Simulation summary

O vacancy near the amorphous La2O3/amorphous SiO2 interface (0.5 Å into the amorphous La2O3 from interface 1, total charge +1, reaction: H in the O vacancy → the vacancy + H on a nearby anion) was studied in HISS (remark: one path at one site in one model; may include a change elsewhere in the stack; not checked against measurements), where its forward barrier equals 1.43 eV, its reverse barrier equals 0.99 eV and its reaction energy (final less initial state) equals 0.44 eV.

an O vacancy near the interface of amorphous HfO2 on amorphous In3GaZn2O8 (2.8 Å into the amorphous In3GaZn2O8 from interface 2, total charge +1, reaction: H in the O vacancy → the vacancy + H on a nearby anion) was studied in DFT (r2SCAN) (remark: one path at one site in one model; the reactants have a lower arrangement; not checked against measurements), where its forward barrier equals 1.07 eV.